Computed values

orthorhombic Hf$_{2}$N$_{2}$Se [Immm, no. 71] by r2SCAN (remark: without LO-TO splitting) → highest optical phonon frequency at Γ 684 1/cm
C15b Laves phase SnCu$_{4}$Mg, (001) plane strained biaxially by +2%, remaining dimensions unchanged by PBEsol (remark: without LO-TO splitting) → highest optical phonon frequency at Γ 290 1/cm
tetragonal SnNiPd$_{2}$ [P4/mmm, no. 123] by MACE-MPA-0 (machine-learned potential) (remark: without LO-TO splitting) → highest optical phonon frequency at Γ 200 1/cm
tetragonal ZnYAsO [P4/nmm, no. 129] by PBEsol (remark: without LO-TO splitting) → highest optical phonon frequency at Γ 503 1/cm